We ran r²SCAN on the H interstitial near the SiO2/4H-SiC(1-100) interface (within amorphous SiO2, 1.8 Å off interface 2, attached to 1 O in charge state q = +1, to 1 C in charge state q = -1) (remark: one site in one model; the H stays a proton, with its electrons on the stack's own atoms; not converged with the cell's size; its depth differs with its charge; the same calculation in HSE06 missed its lab check) and found that its (0/-1) charge transition level above the VBM of 4H-SiC is 0.56 eV.